Compound, Space group, Theory, Formation energy per atom [eV per atom]
Ta3Nb3C4P2, R32, PET-OMat-S (machine-learned potential), -0.2